NbMo in Cmmm, no. 65, +2.25% shear strain between [010] and [100] by LDA => density of states within about 0.2 eV of the Fermi level 0.593 states/eV per atom, mean Fermi velocity 8.076 10⁵ m/s, energy relative to the unstrained cell 1.523 meV/atom, shear stress 1.327 GPa
ThPt2Ge2 in P4/nmm, no. 129 by r²SCAN => density of states within about 0.2 eV of the Fermi level 0.357 states/eV per atom
GeMo2SnTe6 in R3, no. 146, -1.5% biaxial strain in the (0001) plane by rev-vdW-DF2 => density of states within about 0.2 eV of the Fermi level 0.518 states/eV per atom, spin polarisation near the Fermi level 74.68 %, largest spin moment on one atom 1.840 μB, energy relative to the unstrained cell 2.978 meV/atom, mean in-plane stress, positive in tension -0.952 GPa
Sr2TiNbO6 in P4/mmm by optB88-vdW => density of states within about 0.2 eV of the Fermi level 0.207 states/eV per atom
Sb2RuFeO6 in R3, no. 146 by GGA-PBEsol => density of states within about 0.2 eV of the Fermi level 0.655 states/eV per atom, spin polarisation near the Fermi level 15.44 %, largest spin moment on one atom 3.570 μB
HfZr2Ti2N5 in R3m, no. 160, +0.75% biaxial strain in the (0001) plane by LAK => density of states within about 0.2 eV of the Fermi level 0.368 states/eV per atom
Ta3Zn in Pmm2, no. 25, on the lattice of Hf3Zn by vdW-DF-cx => density of states within about 0.2 eV of the Fermi level 0.916 states/eV per atom, mean Fermi velocity 2.907 10⁵ m/s
Zr2NiZnGe2 in Immm, no. 71, -2.4% biaxial strain in the (010) plane by GGA-PBE => density of states within about 0.2 eV of the Fermi level 0.445 states/eV per atom, energy relative to the unstrained cell 15.69 meV/atom, mean in-plane stress, positive in tension -6.253 GPa
Cr3FeSi4 in R3, no. 146, +3.6% biaxial strain in the (0001) plane, other dimensions held by LDA => density of states within about 0.2 eV of the Fermi level 1.320 states/eV per atom, largest spin moment on one atom 0.003 μB
Ti3In in P63/mmc, no. 194, on the lattice of Ti3Al by rev-vdW-DF2 (remark: doubtful) => density of states within about 0.2 eV of the Fermi level 0.769 states/eV per atom
HfTiCSi in R3m, no. 160 by r²SCAN => density of states within about 0.2 eV of the Fermi level 0.387 states/eV per atom, mean Fermi velocity 5.058 10⁵ m/s
Mn in Fm-3m, no. 225, at 6 GPa by LDA => density of states within about 0.2 eV of the Fermi level 1.363 states/eV per atom, mean Fermi velocity 4.389 10⁵ m/s